* SiO₂(101) (α-cristobalite, 4.9 single silanols/nm²), band of the Si-O stretch of OH bonded to Hf and Si (one mode per cell) at the reacting site after the step Hf-O-H* + SiH3(NiPr2) → Hf-O-SiH3* + HNiPr2 (earlier: HfCl4 binds at O-H and loses Cl as HCl, then H2O replaces the grafted group's Cl with OH, releasing HCl (three times)), simulation cell of 1.6 nm²: r2SCAN+rVV10 (remark: the product may have lower forms) ⟨d⟩ of the stretching bonds 1.669 angstrom, Cartesian interatomic force constant along the bond 19.9 eV/Å²